Crystal	Space group	System	Method	Remark	Result
SrTaH₇	P2₁/m, No. 11	-	DFT-r2SCAN	doubtful	hole mass (harmonic mean over directions) 1.326 m_e
C₈H₁₈N₂Se₄	C2/m, No. 12	-	DFT (LDA)	-	hole mass (harmonic mean over directions) 2.311 m_e
Li₃NbS₂Se₂	Cmm2, No. 35	-	DFT-PBEsol	doubtful	hole mass (harmonic mean over directions) 1.768 m_e
Ca₄SbBr₅	C2/m, No. 12	ε = +3% along [010], all other strain components zero	HISS	doubtful	hole mass (harmonic mean over directions) 0.636 m_e
MgCd₃SSe₃	P3m1, No. 156	biaxially strained by -1.5% in the (0001) plane	r²SCAN+rVV10	-	hole mass (harmonic mean over directions) 0.367 m_e; energy relative to the unstrained cell 3.567 meV/atom; mean in-plane stress, positive in tension -1.327 GPa
C₂₀H₁₆Br₂	P1̄, No. 2	-	DFT (LDA)	-	hole mass (harmonic mean over directions) 4.648 m_e
columbite-type CdNb₂O₆	-	-	DFT-PBEsol	-	hole mass (harmonic mean over directions) 1.871 m_e
Sn₂ZrO₄	P4₂/mbc, No. 135	-	DFT-PBEsol	-	hole mass (harmonic mean over directions) 1.213 m_e; elastic constant C11 60.30 GPa; elastic constant C12 60.17 GPa; elastic constant C13 31.03 GPa; elastic constant C33 165.9 GPa
Al₇NP₆	R3m, No. 160	using the Ga₇NP₆ cell parameters	DFT-r2SCAN	-	hole mass (harmonic mean over directions) 0.443 m_e
wolframite-type InVO₄	-	biaxially strained by +2% in the (100) plane	mBJ	-	hole mass (harmonic mean over directions) 1.621 m_e
C₇H₃F₂As	P2₁/m, No. 11	-	DFT (LDA)	-	hole mass (harmonic mean over directions) 3.086 m_e
Nb₂Co₂SiGe	P4̄m2, No. 115	-	DFT (LDA)	doubtful	hole mass (harmonic mean over directions) 0.544 m_e
CuInBr₄	I4̄, No. 82	-	DFT-PBEsol	doubtful	hole mass (harmonic mean over directions) 1.603 m_e
RbTe	P-62m	at 1 GPa	GLLB-SC	-	hole mass (harmonic mean over directions) 1.436 m_e
C₁₂O₁₂Ru₄S₄	I4̄3m, No. 217	-	optB88-vdW	doubtful	hole mass (harmonic mean over directions) 6.374 m_e
GaAl₃BP₅	R3m, No. 160	biaxially strained by -1% in the (101̄0) plane	DFT-r2SCAN	-	hole mass (harmonic mean over directions) 0.325 m_e; energy relative to the unstrained cell 2.465 meV/atom; mean in-plane stress, positive in tension -2.102 GPa
KTaSe₂	P6₃/mmc, No. 194	-	SG4	-	hole mass (harmonic mean over directions) 0.530 m_e; shear modulus (Hill average) 43.26 GPa; Young's modulus (Hill average) 106.7 GPa; elastic constant C11 126.2 GPa; elastic constant C12 39.26 GPa
AlSiGe₂C₃N	Pm, No. 6	-	TASK	-	hole mass (harmonic mean over directions) 0.534 m_e
SrCu2O2	I41/amd	+2% biaxial strain in the (100) plane	DFT (LDA)	-	hole mass (harmonic mean over directions) 0.751 m_e
BaRhO₆I	P312, No. 149	-	DFT (LDA)	-	hole mass (harmonic mean over directions) 4.342 m_e
RbKCu4Cl4I2	Pm	+4.5% biaxial strain in the (100) plane	optB88-vdW	doubtful	hole mass (harmonic mean over directions) 4.808 m_e
C₁₂H₆N₂O₂S	P2₁/c, No. 14	at a pressure of 2 GPa	r²SCAN+D3(BJ)	-	hole mass (harmonic mean over directions) 2.037 m_e
Au2HgSiS3Se	Cm	-	MVS	-	hole mass (harmonic mean over directions) 0.517 m_e; median energy of the optical transitions 5.532 eV
InAl₇As₇P	Cm, No. 8	at a pressure of 4 GPa	DFT-r2SCAN	-	hole mass (harmonic mean over directions) 0.318 m_e
Li₄NI	P4/nmm, No. 129	-	DFT (LDA)	doubtful: the gap is so narrow that the bands may be inverted	hole mass (harmonic mean over directions) 0.898 m_e
NaCd2InSe4	I-42m	-	DFT-PBEsol	-	hole mass (harmonic mean over directions) 0.286 m_e; shear modulus (Hill average) 10.80 GPa; Young's modulus (Hill average) 29.75 GPa; elastic constant C11 51.98 GPa; elastic constant C12 36.32 GPa
K2CP2	C2/m	-	optB88-vdW	-	hole mass (harmonic mean over directions) 1.270 m_e
CH3N3O2Se	P-1	-	HSE06+D3	doubtful	hole mass (harmonic mean over directions) 3.711 m_e
C8H12S4	P-1	at 3 GPa	r²SCAN+D3(BJ)	doubtful	hole mass (harmonic mean over directions) 2.508 m_e
CsAgPdSe₂	Imm2, No. 44	-	TASK	-	hole mass (harmonic mean over directions) 0.941 m_e
BaLaBiZrO₆	R3, No. 146	-	DFT-r2SCAN	-	hole mass (harmonic mean over directions) 1.616 m_e; median energy of the optical transitions 7.596 eV
In2Ga2GeO8	C2/m	-2% biaxial strain in the (001) plane	PBEsol+D3	-	hole mass (harmonic mean over directions) 3.728 m_e